First-principles data

| Formula | Symmetry | Case | Method | Remark | Result | experiment |
|---|---|---|---|---|---|---|
| Mn₃O₆W | R3 | neutral Mn vacancy (site 1 of 3), supercell size: 40 atoms | evGW@r²SCAN | - | computed widest DOS gap near the Fermi level EF 3.669 eV; computed energy gap between occupied and unoccupied states 3.669 eV | - |
| AsGa₄PSb₂ | I4̄ | N incorporated on the P sublattice, 1 out of 4 | HSE06 hybrid DFT | - | computed widest DOS gap near the Fermi level EF 0.764 eV; computed energy gap between occupied and unoccupied states 0.764 eV | - |
| GeSi₃Sn₄ | Amm2 | neutral interstitial F atom, supercell size: 32 atoms | HSE06 hybrid DFT | - | computed widest DOS gap near the Fermi level EF 0.269 eV; computed energy gap between occupied and unoccupied states 0.000 eV | - |
| AlIn₇P₈ | Fmm2 | neutral interstitial Li atom, supercell size: 32 atoms | HSE06 hybrid DFT | - | computed widest DOS gap near the Fermi level EF 1.620 eV; computed energy gap between occupied and unoccupied states 0.000 eV | - |
| AuClI₂Rb₄ | P2/m | S incorporated on the Cl sublattice, 1 out of 4 | HSE06 hybrid DFT | - | computed widest DOS gap near the Fermi level EF 2.366 eV; computed energy gap between occupied and unoccupied states 1.482 eV; net μ_spin per cell 1 μB; maximum local spin moment 0.893 μB | - |
| Al₂Ga₃In₃N₈ | Pm | neutral N vacancy (site 8 of 8), supercell size: 32 atoms | r2SCAN meta-GGA | - | computed widest DOS gap near the Fermi level EF 1.628 eV; computed energy gap between occupied and unoccupied states 0.000 eV | - |
| CdHg5S6 | P1 | - | HSE06+D3(BJ) | - | computed widest DOS gap near the Fermi level EF 2.087 eV; computed energy gap between occupied and unoccupied states 2.087 eV | - |
| Se₄SnSr₂ | Ama2 | Bi incorporated on the Se sublattice (4-fold site), 1 out of 16 | BLYP | doubtful | computed widest DOS gap near the Fermi level EF 0.595 eV | - |
| tritin tetraoxide (Sn₃O₄) | Pbam | - | rev-vdW-DF2 | - | computed widest DOS gap near the Fermi level EF 1.038 eV; computed energy gap between occupied and unoccupied states 1.038 eV | Sn3O4 (phase not stated): optical gap = 2.62 eV (hydrothermally grown microspheres) |
| Ga4P3As | R3m | Cd substituting for Ga (site 6 of 8), 1 in 24 | r2SCAN meta-GGA | - | computed widest DOS gap near the Fermi level EF 1.382 eV; computed energy gap between occupied and unoccupied states 0.000 eV | GaP0.75As0.25 (alloy, F-43m): band gap = 2.12 eV (300 K, indirect, single-crystal epitaxial film, optical measurement) |
| 15R-ZnS | R3m | Nb substituting for Zn (site 4 of 5), 6.67% Nb | GW (G₀W₀@r²SCAN) | - | computed widest DOS gap near the Fermi level EF 1.625 eV | undoped ZnS (phase not stated): band gap = 3.66 eV (300 K, direct) |
| CdHgMg₂Te₄ | P3m1 | - | DD-PBE0 | - | computed widest DOS gap near the Fermi level EF 1.335 eV; computed energy gap between occupied and unoccupied states 1.335 eV | - |
| BaCaS₂ | P6₃/mmc | Pb incorporated on the Ca sublattice, 1 out of 8 | DD-RSH-CAM+SOC | - | computed widest DOS gap near the Fermi level EF 3.416 eV; computed energy gap between occupied and unoccupied states 3.416 eV | - |
| Ba4BiI5 | Immm | neutral Ba vacancy (6-fold site), 30-atom cell | HSE06 hybrid DFT | - | computed widest DOS gap near the Fermi level EF 1.013 eV; computed energy gap between occupied and unoccupied states 0.778 eV; net μ_spin per cell 2 μB; maximum local spin moment 0.591 μB | - |
| As₂Cu₂K₃Rb | Pm | - | HSE06 hybrid DFT | - | computed widest DOS gap near the Fermi level EF 1.766 eV; computed energy gap between occupied and unoccupied states 1.766 eV | - |
| ClS₆Se₁₇Zr₁₂ | - | two-dimensional (2D) nanosheet | HSE06 hybrid DFT | doubtful: the k-mesh, or the interpolation on it, may be too coarse | computed widest DOS gap near the Fermi level EF 1.038 eV | - |